Simulation summary

Q: What does MS-B86bl give for a neutral vacancy on the Al sublattice (V_Al) in Al2 In1 Ti9 in P4/mmm (24-atom cell)?
A: The density of states within about 0.4 eV of the Fermi energy is 1.290 states/eV per atom.

Q: What does MACE-MPA-0 (machine-learned potential) give for the (11-20) face of As4 Ga4 S1 Zn1 in R3m (6.0 Å film)?
A: The surface energy γ is 0.55 J/m².

Q: What does HSE give for a neutral vacancy on the Ca sublattice (V_Ca) in Ag1 Ca3 S8 Y3 in R-3m (30-atom cell)?
A: The mean radial displacement of the defect's first coordination shell (positive outward) is 0.077 Å and the largest host-atom relaxation distance is 0.307 Å.

Task: estimate the HSE12s result for the (110) face of Ga1 Hf1 Sc2 in P4/mmm (9.0 Å film).
Answer: workfunction 3.67 eV

Q: What does r²SCAN give for Ga substituting for Rh in Ti2Rh in I4/mmm (1 in 9)?
A: The density of states within about 0.4 eV of the Fermi energy is 0.593 states/eV per atom.

Task: estimate the r²SCAN result for Ni2Rh2Pd in Immm.
Answer: average distance d_avg from Ni to the 12 nearest atoms 2.637 Å

Task: estimate the GGA-PBEsol result for SrRh2O6 in P-31m (remark: doubtful; without LO-TO splitting).
Answer: ω_max(Γ) 617 cm^-1

Q: What does r²SCAN give for neutral Sb on the Cu site (Sb_Cu) in Cu1 Sb3 Zr5 in P63/mcm (36-atom cell)?
A: The density of states within about 0.4 eV of the Fermi energy is 0.500 states/eV per atom.

Task: estimate the r²SCAN result for the (110) face of Ag3 Cu1 La4 in P4/mmm (7.8 Å film).
Answer: density of states within about 0.2 eV of the Fermi energy 1.043 states/eV per atom

Task: estimate the r²SCAN+D3(BJ) result for a two-dimensional structure of Mo1 Re1 S4 in Cm (2 layers) (remark: doubtful).
Answer: electron affinity 4.49 eV

Q: What does r²SCAN give for Co1 Si2 Zr6 in P31m?
A: The density of states within about 0.4 eV of the Fermi energy is 0.983 states/eV per atom.

Task: estimate the r²SCAN result for Al3 Ni1 Pt2 Ti3 in P-62m.
Answer: density of states within about 0.4 eV of the Fermi energy 0.584 states/eV per atom